Computed values

| crystal | space group | functional | highest spin magnetic moment among all atomic sites [μ_B] |
|---|---|---|---|
| trigonal AgNiGaF₆ | P-31c | DFT (r2SCAN) | 1.780 |
| TlFePO4 | C2/c | PBE+U | 3.750 |
| tetragonal Gd₂O₂Te (gadolinium oxytelluride) | I4/mmm | DFT (PBEsol) | 6.890 |
| hexagonal LiFeGeO₄ | P6₂22 | DFT (r2SCAN) | 4.070 |